Computed values

cubic perovskite BaRuO3 (space group Pm-3m) was studied in PBE (remark: doubtful), where its maximum local spin moment equals 1.478 μ_B.